First-principles data

FeSbO₂Cl in P1 | r²SCAN+U+rVV10 | average electron effective mass: 4.70 mₑ
C₁₆H₁₆ClNO₄ in Cc | r²SCAN+rVV10 | average electron effective mass: 13.00 mₑ
Cs₂AgAlAs₂ in Ibam | r²SCAN+rVV10 | average electron effective mass: 0.37 mₑ
CuNO₃ in R3̄c | r2SCAN | average electron effective mass: 2.10 mₑ
KFeAsF₆ in C2 | r²SCAN+U | average electron effective mass: 2.20 mₑ
K2CdFeO4 in I-4 | r²SCAN+U | average electron effective mass: 11.00 mₑ
GdScS₂I₂ in Pmm2 | r²SCAN+rVV10 | average electron effective mass: 1.70 mₑ
AgBS₄O₁₄ in P2₁/c | r2SCAN | average electron effective mass: 0.70 mₑ